hcp Ru [P63/mmc] (+3.38% shear strain between [0001] and [1-100]) was studied in MACE-MPA-0 (machine-learned potential), where its E_strain equals 9.253 meV per atom and its shear stress equals 6.273 GPa. Within PBEsol, hexagonal Ag2In [P63/mmc, hexagonal] is found to have an E_f of -0.03 eV/atom. Within PBEsol, hexagonal MnNiP [P-62m, hexagonal] is found to have a density of electronic states g(E) within roughly 0.2 eV on either side of the Fermi level of 0.635 states/eV per atom, a spin polarization near the Fermi level of -60.99 % and a largest local magnetic moment (spin contribution) of 2.303 μ_B. Within BLYP, tetragonal HfTi3 [P4/mmm, tetragonal] (applied [110]–[001] shear of +6.75%) is found to have a softest optical mode frequency at q = 0 (negative if unstable) of 84.58 cm⁻¹. Within MACE-MPA-0 (machine-learned potential), cubic Ni2MgGe [Fm-3m, cubic] is found to have a longitudinal acoustic velocity (polycrystalline average) of 4.915 km/s, a polycrystalline transverse sound velocity of 2.155 km/s and a Debye temperature from elastic constants of 307.9 K. Within GW (G0W0@PBE), half-Heusler HfNiSi is found to have a calculated bandgap of 1.32 eV. trigonal WMoSSe3 [P3m1, trigonal] was studied in PBE+D3(BJ), where its directional harmonic mean hole mass ⟨1/mh*⟩⁻¹ equals 0.845 m_0. trigonal AlB3N3P [P3m1, trigonal] (pressurized to 0.5 GPa) was studied in PBE+D3(BJ), where its calculated bandgap equals 0.00 eV. Within PBE, tetragonal TiTaRu2 [P4/mmm, tetragonal] (pressurized to 4 GPa) is found to have a calculated bandgap of 0.00 eV. Within PBE+D3(BJ), monoclinic VPt2Se4Te2 [C2/m, monoclinic] (+1.6% strain along [010], no Poisson relaxation) is found to have a net magnetization of 0.19 Bohr magnetons per atom. cubic strontium dichloride was studied in PBE, where its bulk elastic modulus equals 34 GPa. Experimentally, it has a bulk modulus of 33.5 GPa (fluorite, single crystal, 300 K, adiabatic, Hill average from single-crystal elastic constants, ultrasonic pulse). Within SCAN, monoclinic LN [C2/m, monoclinic] is found to have a directional harmonic mean hole mass ⟨1/mh*⟩⁻¹ of 1.493 m_0.